According to r²SCAN, Na₂S₂ (sodium disulfide) (Cmce, no. 64) has a calculated energy band gap of 2.18 eV.
According to HSE, BaGeTeO6 (P312) has a calculated energy band gap of 5.03 eV.
According to DD-r²SCANH with spin-orbit coupling, SnMgNa₂Te₄ (I4̄, no. 82) has a calculated energy band gap of 2.24 eV.
At the HSE06+D3 level, CaMgAsI (R-3m) shows a calculated energy band gap of 2.49 eV.
At the optB86b-vdW level, Bi2IrSe4Cl (C2/m) shows a calculated energy band gap of 0.25 eV.
At the HSE level, CsYbBr3 (Pm-3m) shows a calculated energy band gap of 2.99 eV.
According to HSE, AgP₈I (Pm, no. 6) has a calculated energy band gap of 1.15 eV.
At the r²SCAN level, Ga₅Ni (I4/mcm, no. 140) shows a calculated energy band gap of 0.00 eV.
At the GW (G0W0@r²SCAN) level, Cs2SnP2 (Ibam) shows a calculated energy band gap of 2.55 eV.
At the r²SCAN level, CsSrHTe (P-6m2) shows a calculated energy band gap of 2.45 eV.
According to DD-r²SCANH with spin-orbit coupling, CsPb2Nb3O10 (Pmc21) has a calculated energy band gap of 3.47 eV.
According to HSE, rock-salt LiCl (Fm-3m) has a calculated energy band gap of 7.78 eV. When it is measured, the band gap is 9.4 eV (rock salt, mostly low-temperature values).